Computed values

formula  symmetry  case  theory  remark  surface energy σ [J/m^2]
Hf2TaNi  P4/mmm, No. 123  (110) surface, t_film = 11.0 Å  DFT-r2SCAN  -  2.00
BaSrPtSi  R3m  (11-20) surface, 10.7 Å film  DFT-HSE06  doubtful: it includes the strain energy of another functional's geometry  0.59
rammelsbergite (NiAs2)  Pnnm  (100) surface, 7.1 Å film  DFT-PBEsol  -  1.49
Ga4BP4Sb  R3m, No. 160  (11-20) surface, t_film = 7.6 Å  DFT-r2SCAN  -  0.49
Ti4FePd3  P4/mmm  (110) surface, 6.0 Å film  DFT-PBEsol  -  2.05
Fe5Co3PdNi  P4mm, No. 99  (110) surface, t_film = 7.6 Å  SevenNet-l3i5 (machine-learned potential)  -  2.67
KBiO2  C2/c, No. 15  (100) surface, t_film = 9.6 Å  DFT-r2SCAN  -  0.51
Sc2Cu2Sn  P4/mbm  (101) surface, 6.2 Å film  DFT-HSE06  doubtful: it includes the strain energy of another functional's geometry  1.43